Simulation summary

r2SCAN+rVV10//rev-vdW-DF2 gives CH3CCH on Si-terminated NbSi2(10-12) (remark: the same calculation in rev-vdW-DF2 missed its lab check) an adsorption energy, with more negative values meaning stronger binding of -2.81 eV and a formation energy relative to CH4(g) and H2(g) of 2.49 eV.